{"compound": "Ge2H6 adsorbed on the α-cristobalite SiO2 (101) surface (4.9 single silanols nm⁻²)", "system": "undissociated, 0.61 molecules/nm²", "method": "r2SCAN+rVV10", "E_def(surface) [eV]": 0.01, "adsorbate strain energy (distortion/interaction analysis) [eV]": 0.00, "adsorbate-surface interaction energy E_int at the adsorbed geometry [eV]": -0.37, "E_ads,nl (nonlocal dispersion part of the adsorption energy) [eV]": -0.23}
{"compound": "Br2 adsorbed on Si(100)-(2×1), with one H on each dimer atom", "system": "coverage 0.85 per nm², intact", "method": "r2SCAN+rVV10", "remark": "at best metastable, as a reacted form is lower in r2SCAN+rVV10", "E_def(surface) [eV]": 0.03, "adsorbate strain energy (distortion/interaction analysis) [eV]": 0.03, "adsorbate-surface interaction energy E_int at the adsorbed geometry [eV]": -0.42, "E_ads,nl (nonlocal dispersion part of the adsorption energy) [eV]": -0.18, "ΔZPE_ads [eV]": 0.01, "highest-frequency harmonic mode of the adsorbate [cm-1]": 255}
{"compound": "adsorbed CO2 on amorphous Al2O3 at an OH coverage of 7.2 groups per nm²", "system": "undissociated, 0.90 molecules/nm²", "method": "r2SCAN+rVV10", "remark": "one small patch, and a learned potential made the glass; the surface is metastable, as it has a lower form; at best metastable, as a reacted form is lower in r2SCAN+rVV10", "E_def(surface) [eV]": 0.03, "adsorbate strain energy (distortion/interaction analysis) [eV]": 0.00, "adsorbate-surface interaction energy E_int at the adsorbed geometry [eV]": -0.59, "E_ads,nl (nonlocal dispersion part of the adsorption energy) [eV]": -0.20, "ΔZPE_ads [eV]": 0.02, "highest-frequency harmonic mode of the adsorbate [cm-1]": 2404}
{"compound": "tricarbonyl(2,3-dimethylbutadiene)ruthenium adsorbed on hydroxylated monoclinic HfO2(-111), with 2.3 terminal OH and 2.3 bridging OH per nm²", "system": "undissociated, 0.76 molecules/nm²", "method": "r2SCAN+rVV10", "E_def(surface) [eV]": 0.12, "adsorbate strain energy (distortion/interaction analysis) [eV]": 0.05, "adsorbate-surface interaction energy E_int at the adsorbed geometry [eV]": -1.29, "E_ads,nl (nonlocal dispersion part of the adsorption energy) [eV]": -0.61}
{"compound": "acetylacetone (enol) adsorbed on TiN(111), with a full layer of O in the places of the next N", "system": "coverage 1.08 per nm², intact", "method": "r2SCAN+rVV10", "remark": "an idealized termination; at best metastable, as a reacted form is lower in r2SCAN+rVV10; a bond of the surface opens", "E_def(surface) [eV]": 1.64, "adsorbate strain energy (distortion/interaction analysis) [eV]": 1.16, "adsorbate-surface interaction energy E_int at the adsorbed geometry [eV]": -3.83, "E_ads,nl (nonlocal dispersion part of the adsorption energy) [eV]": -0.37}